First-principles data

Formula & System & Theory & Remark & Binding energy offset of the magnesium 2p3/2 photoemission peak from the substrate's own peak [eV] \\
\hline
bare (100) face of MgO & surface Mg atom (bonded to 5 O, and to O of the adsorbate; level with the adsorbate-free surface's top heavy atom; one of 2 alike) beside intact adsorbed CoCp(CO)2, coverage = 0.71/nm2 & PBEsol ΔSCF on r2SCAN+rVV10 geometries & its lab check passed, but had no case like this & 0.63 \\